Calculated properties

Crystal & Symmetry & System & Theory & Remark & Result \\
\hline
In3GaSe3S & P3m1, no. 156 & - & PBE+D3(BJ) & - & electron effective mass m* 0.09 m_e \\
MgCuP & Pnma, no. 62 & +2% (100) biaxial strain, out-of-plane dimension fixed & SevenNet-l3i5 (machine-learned potential) & without LO-TO splitting & highest Γ-point phonon frequency 278 1/cm \\